{"formula": "RuSnPb", "sg": "No. 46", "xc": "PBEsol", "average volume per atom [Å^3/atom]": 20.3}